Computed values

hexagonal ordered ScGa0.5Al0.5O3 (space group P-6m2), ε_biax = -3% in the (0001) plane | r²SCAN | hole mass (harmonic mean over directions): 1.285 m_e
orthorhombic W2MoO9 (space group Cmmm), ε_biax = -1% in the (001) plane | PBEsol (remark: doubtful: the gap is so narrow that the bands may be inverted) | hole mass (harmonic mean over directions): 1.867 m_e
trigonal lanthanum yttrium oxide (space group P-3m1), (0001) biaxial strain, ε_∥ = +1.6%, ε_⊥ = 0 | LDA | hole mass (harmonic mean over directions): 9.115 m_e | energy relative to the unstrained cell: 8.626 meV/atom | mean in-plane stress, positive in tension: 5.848 GPa
quartz (silica) (space group P3221), +1% strain applied along the [0001] axis | PBEsol (remark: doubtful) | hole mass (harmonic mean over directions): 3.680 m_e